Calculations on the Mössbauer signal from 155Gd nuclei in gadolinium iron boride GdFe2B2 in I4/mmm with DFT (r2SCAN) yield a δ(Gd) relative to the SmPd3 source of 0.40 mm/s, a Gd quadrupole interaction eQV_zz of -7.49 mm/s, a main component Vzz of the EFG tensor at Gd of -17.0 ×10²¹ V/m² and a ηQ(Gd) of 0.00.